Formula, Space group, Method, Remark, Formation energy from the elements [eV per atom]
PtSTe, F4̄3m, LAK, doubtful: it includes the strain energy of another functional's geometry, -0.44
MgYPt₂, Fm3̄m, HSE06, -, -1.12